At the r2SCAN with HSE06 band edges level, an iridium antisite on the yttrium site in IrY3O6 (R-3, #148) shows an emission width at 300 K (hole capture at charge -2) of 0.45 eV.
According to r2SCAN+rVV10, IrBa6O2 (C2/m, #12) has a nearest neighbours (Ba–O) of 2.46 Å and a nearest neighbours (Ba–Ir) of 3.00 Å.
At the r2SCAN with HSE06 band edges level, substitutional aluminum on the beryllium site in BeMgSe2 (I-42d, #122) (under the most favorable growth conditions for the defect) (remark: further charges may be stable) shows a formation energy with Fermi level in mid gap of -0.18 eV.
At the RPA+ on HSE06's orbitals level, lithium interstitial migration in tetragonal TiSrO3 (1+ charge state) (remark: this method missed its lab check) shows a migration barrier (in all three dimensions) of 0.78 eV.
According to r2SCAN+rVV10 with HSE06 band edges, a copper antisite on the bismuth site in CuBiS2 (Pnma, #62) (under the most favorable growth conditions for the defect) (remark: further charges may be stable) has a formation energy with Fermi level in mid gap of 0.57 eV.
At the r2SCAN level, a (100) slab of InCu4Sc (F-43m, #216) (terminated by half a layer of Sc over 2 Cu) shows a work function of 3.41 eV.
At the r2SCAN+U level, a (11-1) slab of AgNiC2O6 (C2/c, #15) (terminated by O over O and Ag, from the bulk band edges) shows an ionization energy of 6.85 eV.
According to r2SCAN+U, a (01-12) slab of CaCoC2O6 (R-3, #148) (terminated by half a layer of O over C, O, half a layer of O and CaCo) has a surface energy of 0.67 J/m².
According to HSE06, a silicon vacancy defect in Li3NaSiO4 (I41/a, #88) (remark: further charges may be stable) has a transition level above valence band (+2/+1) of 1.54 eV, a transition level below conduction band (+2/+1) of 4.94 eV, a transition level above valence band (+1/0) of 1.77 eV, a transition level below conduction band (+1/0) of 4.70 eV, a transition level above valence band (0/-2) of 3.20 eV and a transition level below conduction band (0/-2) of 3.27 eV.
According to r2SCAN with HSE06 band edges, a silicon vacancy defect in MgSiP2 (Pna21, #33) (under the most favorable growth conditions for the defect) (remark: further charges may be stable) has a formation energy with Fermi level at valence band top (charge +4) of 1.78 eV, a formation energy with Fermi level at valence band top (charge +3) of 1.17 eV, a formation energy with Fermi level at valence band top (charge +2) of 0.84 eV, a formation energy with Fermi level at valence band top (charge +1) of 1.59 eV, a formation energy with Fermi level at valence band top (charge 0) of 2.35 eV and a formation energy with Fermi level at valence band top (charge -1) of 4.64 eV.
According to r2SCAN, the (10-11) surface of hexagonal Na3P (P63/mmc) (ending in Na over 2 Na, from the bulk band edges) has an ionization energy of 2.65 eV.
According to r2SCAN+U, a (001) slab of V2LuO6 (P-1, #2) (terminated by O over O and V, from the bulk band edges) has an electron affinity of 4.54 eV.
According to r2SCAN with HSE06 band edges, B (Pnnm) has a p type limit above valence band of -0.32 eV.
At the r2SCAN level, a (010) slab of Bi2BaB4O10 (P21/c, #14) (terminated by half a layer of O over O, BaBO2, B, BO, Bi, O, Bi, BO, 2 O, 2 O, BO, Bi, O, Bi, BO, B, BaBO2, O and 4 O, from the bulk band edges) shows an ionization energy of 6.48 eV.
At the DD-RSH-CAM level, substitutional lithium on the magnesium site in ordered Mg0.5Cd0.5O (R-3m, #166) (remark: further charges may be stable) shows a transition level above valence band (+1/-1) of 1.24 eV and a transition level below conduction band (+1/-1) of 2.79 eV.
According to r2SCAN, C15 Ir2Yb has a formation energy of -0.73 eV per atom.
According to r2SCAN, Sn in dilute solid solution in purple plague (Al2Au) (Fm-3m, #225) (remark: it replaces Al) has a heat of solution at saturation of 0.26 eV and a change of volume of 8.4 Å³ per solute atom.
According to r2SCAN, a (010) slab of IrMg2Sr (Cmcm, #63) (terminated by Sr over 2 Mg) has a tensile surface stress averaged over directions of 0.7 N/m.
At the HSE06 level, a (2-1-16) slab of ScAlB2O6 (R-3, #148) (terminated by O over B, O, O, O, ScAl and O, from the bulk band edges) shows an ionization energy of 8.33 eV.
According to r2SCAN, Ti5Te (Cmmm, #65) has a nearest neighbours (Ti–Ti) of 2.83 Å and a nearest neighbours (Ti–Te) of 2.86 Å.
According to HSE06, the (001) surface of Sr2CuFeO3S (P4/nmm) (ending in O over Sr, from the bulk band edges) has an electron affinity of 0.96 eV.
According to r2SCAN, SnBaO2 (P21/c, #14) has a nearest neighbours (Sn–O) of 2.05 Å and a nearest neighbours (Ba–O) of 2.72 Å.
According to r2SCAN+rVV10, Ba3Sb (P21/m) has an exfoliation energy of 42.0 meV/Å², an exfoliation energy of 204 meV/atom, a layer states at Fermi level of 0.64 per eV per atom, a layer work function of 2.70 eV and a layer net moment of 0.80 μB per formula unit.
At the r2SCAN+rVV10 level, a (0001) slab of YTlTe2 (R-3m, #166) (terminated by half a layer of Tl over Te) shows a surface energy of 0.32 J/m².